Calculated properties

Ni7Co (space group R-3m) was studied in PBEsol, where its total magnetic moment per atom equals 0.71 μB per atom.
Within r2SCAN, Ti5MoCu4 (space group P4/mmm) (on the lattice of Ti5MoRu4) is found to have a total magnetic moment per atom of 0.33 μB per atom.
cubic V2Ti2O7 (space group Fd-3m, No. 227) (lattice fixed to that of Al2Ti2O7) was studied in rSCAN, where its total magnetic moment per atom equals 0.36 μB per atom.
hexagonal PdNi4In (space group P-6m2, No. 187) was studied in LDA, where its total magnetic moment per atom equals 0.14 μB per atom.
Within PBEsol, tetragonal CaMnSb2 (space group P4/nmm, No. 129) (biaxially strained by +1.5% in the (001) plane) is found to have a total magnetic moment per atom of 0.00 μB per atom.
Within r2SCAN, orthorhombic Mn3Co4Ge (space group Fmmm, No. 69) is found to have a total magnetic moment per atom of 1.63 μB per atom.
hexagonal ZrMn6GaSi5 (space group P-6m2, No. 187) was studied in HISS, where its total magnetic moment per atom equals 1.11 μB per atom.
Within PBEsol, TaNb2Co8Al (space group R3m) (+0.5% uniaxial strain along [0001]) (remark: doubtful) is found to have a total magnetic moment per atom of 0.00 μB per atom.